[r²SCAN] AgScSnS4 (space group Imma): wavenumber ν̃ of the most intense IR line = 248 cm⁻¹, band strength A of the most intense IR absorption = 976 km/mol, total IR intensity = 3334 km/mol, max. polar LO freq. = 363 cm⁻¹
[r²SCAN] SrPt(PO4)2 (space group C2/c): wavenumber ν̃ of the most intense IR line = 886 cm⁻¹, band strength A of the most intense IR absorption = 3281 km/mol, total IR intensity = 9841 km/mol, max. polar LO freq. = 1195 cm⁻¹
[r²SCAN] Sr3Ta2O8 (space group C2/c): wavenumber ν̃ of the most intense IR line = 286 cm⁻¹, band strength A of the most intense IR absorption = 1309 km/mol, total IR intensity = 9467 km/mol, max. polar LO freq. = 777 cm⁻¹
[r²SCAN] Cs2CO3 (space group P21/c): wavenumber ν̃ of the most intense IR line = 1390 cm⁻¹, band strength A of the most intense IR absorption = 1376 km/mol, total IR intensity = 3166 km/mol, max. polar LO freq. = 1464 cm⁻¹